Calculated properties

## bare monoclinic-phase HfO2 (-111) substrate, S atom (in F3S; bonded to 3 F, and to O of the surface) of reacted SF4 (split into F3S (on Hf and O) and F (on Hf)), at a coverage of 0.76/nm²
r²SCAN on r²SCAN+rVV10 geometries results
remark: other products may be lower; less sure, as electrons probably drifted into a level that the hole pulls down
q_Bader(S) with the core hole (hole charge included): 2.00 e
gain in QTAIM electron population of the adsorbate due to the core hole (exaggerates the charge transfer): 0.83